Simulation summary

According to LAK, Cd3HgS3Se in P4/mmm has a N(E) within ~0.2 eV of E_F of 0.104 states/eV per atom.
According to PBEsol+SOC, cubic TaW2Rh in No. 225 has a N(E) within ~0.2 eV of E_F of 1.367 states/eV per atom.